Calculated properties

* amorphous In-Zn oxide (In:Zn = 2:1), O atom (bonded to 4 In; 2.75 Å from the defect) at an O vacancy holding one H (charge -1; as H on metal; the missing O was bonded to 4 In; nearest metals In at 1.7 Å, In at 2.4 Å, In at 2.5 Å, In at 2.5 Å and Zn at 2.8 Å): LAK on r2SCAN geometries (remark: such values missed their lab check; a learned potential made the glass; it may ionize in a larger cell; metals trap two of the electrons, and in HSE06 such forms are almost never as stable as charge +1; includes a lasting rearrangement of the glass) oxygen-17 quadrupolar coupling C_Q 2.52 MHz